Nb2HfTe6 (space group No. 12) by rev-vdW-DF2 => atomic volume 27.3 Å³/atom
Zr2Ta2AlC3 (space group P3m1), neutral Ta-on-Zr antisite (site 2 of 4), 48-atom cell, from the pure elements by DFT (PBEsol) => formation enthalpy 0.15 eV
PdTa2Ti5 (space group No. 42), neutral O_i center, 32-atom cell by DFT (r2SCAN) => largest host-atom relaxation distance 0.293 Å
MoTa2Se4Te2 (space group No. 156), neutral Vac_Ta center (site 1 of 2), 36-atom cell by hybrid DFT (HSE06) (remark: doubtful: the cells may differ in a second way, such as a distortion that only some of them made, so their differences needn't come from the stated change) => N(E) within ~0.4 eV of EF 0.408 states/eV per atom
Zn2AuY4Mg (space group No. 166), neutral Vac_Mg center, 32-atom cell, from the pure elements by vdW-DF2 (remark: doubtful: it includes the strain energy of another functional's geometry) => formation enthalpy 0.67 eV
Ca2SrTe3 (010) (space group No. 71), 16.1 Å film by HSE03 => computed smallest direct gap 2.331 eV
silicon dioxide (space group No. 122) by PBEsol+SOC => computed largest energy gap near the Fermi level 5.892 eV, computed HOMO-LUMO energy gap ΔEHL 5.892 eV [measured: SiO2 (phase not stated): band gap = 8.6 eV (bulk)]
Sn3Ge8Si (space group No. 8), As_Ge center (site 8 of 8), 1 in 24 by TM => computed HOMO-LUMO energy gap ΔEHL 0.000 eV
copper zinc silicon sulfide (space group No. 7), Br_S center (site 2 of 4), 1 in 16 by DFT (r2SCAN) => computed largest energy gap near the Fermi level 0.768 eV, computed HOMO-LUMO energy gap ΔEHL 0.768 eV [measured: undoped Cu2ZnSiS4 (α): band gap = 3.0 eV (approximate value)]
SnIn5Au3 (space group No. 44) by DFT (r2SCAN) => lattice parameter along the a axis 4.651 Å, unit-cell parameter b 13.97 Å, unit cell dimension c 6.639 Å, density ρ 9.883 g/cm³, average nearest-neighbor distance 2.846 Å, smallest interatomic separation 2.836 Å
SnRu2Mg2 (100) (space group No. 127), 6.6 Å film by r²SCAN+SOC => computed band gap Eg 0.00 eV
Cu3Ag (101) (space group No. 129), 8.0 Å film by DFT (r2SCAN) => N(E) within ~0.2 eV of EF 0.321 states/eV per atom
GaIn3TeSe3 (space group No. 31), neutral Se_Ga center, 32-atom cell, from the pure elements by rVV10 => formation enthalpy 1.81 eV
Ba4TeI4 (010) (space group No. 12), 4.9 Å film by WC => N(E) within ~0.2 eV of EF 0.431 states/eV per atom
ZrS2I2 (space group No. 12), atomically thin sheet, 4 layers by r²SCAN+D3(BJ) => computed band gap Eg 1.60 eV
Ga3NiSc3Ge2 (space group No. 157), Pb_Ge center, 1 in 6 by DFT (r2SCAN) => N(E) within ~0.4 eV of EF 0.467 states/eV per atom